{"compound": "Si(111), with one H on each top Si atom, then modified (H replaced by Br: 5.2 per nm²)", "system": "recoil ejection of Br from the surface, kick along the outward normal to the Br atom, which has 1 Br-Si bond to the surface and is outermost, 1.15 nm² cell at 0 K", "method": "RPBE on r2SCAN geometries", "remark": "the same calculation in r2SCAN missed its lab check on differences between elements' cohesive energies", "frozen-atom removal energy (to take neutral Br far away with every atom frozen) [eV]": 3.11}
{"compound": "Si0.5Ge0.5(100)-(2×1), with one Cl on each dimer atom", "system": "recoil ejection of GeCl from the surface, kick along the outward normal to the group GeCl as a whole, which has 1 Ge-Ge and 2 Ge-Si bonds to the surface and whose Ge lies 2.07 Å below the highest atom, 1.22 nm² cell at 0 K", "method": "HSE06 on r2SCAN geometries", "remark": "not checked against measurements", "frozen-atom removal energy (to take neutral GeCl far away with every atom frozen) [eV]": 5.30}
{"compound": "clean Cu(110)", "system": "recoil ejection of Cu from the surface, kick 25° from the outward normal at a random open azimuth to the Cu atom, which has 7 Cu-Cu bonds to the surface and is outermost, 0.72 nm² cell at 0 K", "method": "PBEsol on r2SCAN geometries", "remark": "the same calculation in r2SCAN missed its lab check on differences between elements' cohesive energies", "frozen-atom removal energy (to take neutral Cu far away with every atom frozen) [eV]": 4.43}
{"compound": "fluorinated α-Al2O3(0001), with 15.3 bridging F per nm²", "system": "recoil ejection of O from the surface, PKA: O with 4 O–Al bonds to the surface, depth from topmost atom: 2.07 Å, direction: outward normal, cell: 1.37 nm², temperature: 0 K", "method": "PBEsol on r2SCAN geometries", "remark": "not checked against measurements", "frozen-atom removal energy (to take neutral O far away with every atom frozen) [eV]": 10.42}
{"compound": "β-Si3N4(0001) with 6.0 OH and 6.0 NH per nm²", "system": "recoil ejection of H from the surface, kick along the outward normal to the H atom, which has 1 H-O bond to the surface and lies 0.07 Å below the highest atom, 1.50 nm² cell at 0 K", "method": "PBEsol on r2SCAN geometries", "remark": "not checked against measurements", "frozen-atom removal energy (to take neutral H far away with every atom frozen) [eV]": 5.23}
{"compound": "initially bare W(110), then modified (added H: 4.7 per nm²)", "system": "recoil ejection of H from the surface, kick along the outward normal to the H atom, which has 3 H-W bonds to the surface and is outermost, 0.85 nm² cell at 0 K", "method": "r2SCAN", "remark": "this method missed its lab check on differences between elements' cohesive energies", "frozen-atom removal energy (to take neutral H far away with every atom frozen) [eV]": 3.17}
{"compound": "rearranged form of bare monoclinic HfO2(001)", "system": "recoil ejection of O from the surface, 1.06 nm² slab at 0 K, outermost O launched along the outward normal, 2 bonds to substrate Hf", "method": "r2SCAN+rVV10 on r2SCAN geometries", "remark": "not checked against measurements", "frozen-atom removal energy (to take neutral O far away with every atom frozen) [eV]": 9.76}
{"compound": "initially bare TiN(100), then modified (N replaced by O: 2.8 per nm²)", "system": "recoil ejection of O from the surface, PKA: O with 5 O–Ti bonds to the surface, depth from topmost atom: 0.14 Å, direction: outward normal, cell: 0.71 nm², temperature: 0 K", "method": "PBEsol on r2SCAN geometries", "remark": "not checked against measurements", "frozen-atom removal energy (to take neutral O far away with every atom frozen) [eV]": 8.43}
{"compound": "α-quartz SiO2(0001) with 9.7 geminal silanols per nm², then modified (OH replaced by Cl: 0.7 per nm²)", "system": "recoil ejection of Cl from the surface, topmost Cl, bonded to 1 surface Si atom, initial velocity along the outward normal, 1.44 nm² supercell, T = 0 K", "method": "r2SCAN+rVV10 on r2SCAN geometries", "remark": "not checked against measurements", "frozen-atom removal energy (to take neutral Cl far away with every atom frozen) [eV]": 5.18}
{"compound": "Ge(100)-(2×1), with one Cl on each dimer atom", "system": "recoil ejection of Cl from the surface, kick along the outward normal to the Cl atom, which has 1 Cl-Ge bond to the surface and is outermost, 1.28 nm² cell at 0 K", "method": "r2SCAN+rVV10 on r2SCAN geometries", "remark": "the same calculation in r2SCAN missed its lab check on differences between elements' cohesive energies", "frozen-atom removal energy (to take neutral Cl far away with every atom frozen) [eV]": 3.63}
{"compound": "amorphous Si2N2O with 1.7 NH2, 3.4 OH and 3.4 NH per nm²", "system": "recoil ejection of OH from the surface, whole OH group kicked along the outward surface normal, 1 O–Si bond to the surface, group's O atom 1.02 Å below the topmost atom, 1.18 nm² cell, 0 K", "method": "RPBE on r2SCAN geometries", "remark": "not checked against measurements; a learned potential made the glass", "frozen-atom removal energy (to take neutral OH far away with every atom frozen) [eV]": 5.55}
{"compound": "Ru(0001), with a full layer of H in fcc hollows", "system": "recoil ejection of H from the surface, 1.01 nm² slab at 0 K, outermost H launched along the outward normal, 3 bonds to substrate Ru", "method": "r2SCAN+rVV10 on r2SCAN geometries", "remark": "the same calculation in r2SCAN missed its lab check on differences between elements' cohesive energies", "frozen-atom removal energy (to take neutral H far away with every atom frozen) [eV]": 2.94}
{"compound": "adsorbate-free GaN(10-10)", "system": "recoil ejection of N from the surface, kick 50° from the outward normal at a random open azimuth to the N atom, which has 3 N-Ga bonds to the surface and is outermost, 0.99 nm² cell at 0 K", "method": "r2SCAN", "remark": "not checked against measurements", "frozen-atom removal energy (to take neutral N far away with every atom frozen) [eV]": 6.89}
{"compound": "fluorinated MgO(111), with 13.1 bridging F per nm²", "system": "recoil ejection of F from the surface, 0.91 nm² slab at 0 K, outermost F launched along the outward normal, 3 bonds to substrate Mg", "method": "PBEsol on r2SCAN geometries", "remark": "not checked against measurements", "frozen-atom removal energy (to take neutral F far away with every atom frozen) [eV]": 8.05}
{"compound": "H-modified Mo(110) (4.8 H nm⁻² added to the bare surface)", "system": "recoil ejection of H from the surface, 0.84 nm² slab at 0 K, outermost H launched along the outward normal, 3 bonds to substrate Mo", "method": "r2SCAN", "remark": "this method missed its lab check on differences between elements' cohesive energies", "frozen-atom removal energy (to take neutral H far away with every atom frozen) [eV]": 3.15}
{"compound": "bare GaAs(110)", "system": "recoil ejection of As from the surface, kick along the outward normal to the As atom, which has 3 As-Ga bonds to the surface and is outermost, 1.35 nm² cell at 0 K", "method": "r2SCAN", "remark": "not checked against measurements", "frozen-atom removal energy (to take neutral As far away with every atom frozen) [eV]": 5.75}
{"compound": "clean Re(0001)", "system": "recoil ejection of Re from the surface, kick along the outward normal to the Re atom, which has 9 Re-Re bonds to the surface and is outermost, 0.79 nm² cell at 0 K", "method": "r2SCAN", "remark": "this method missed its lab check on differences between elements' cohesive energies", "frozen-atom removal energy (to take neutral Re far away with every atom frozen) [eV]": 10.41}
{"compound": "monolayer of WS2", "system": "recoil ejection of S from the surface, kick along the outward normal to the S atom, which has 3 S-W bonds to the surface and is outermost, 1.39 nm² cell at 0 K", "method": "PBEsol on r2SCAN geometries", "remark": "not checked against measurements", "frozen-atom removal energy (to take neutral S far away with every atom frozen) [eV]": 6.84}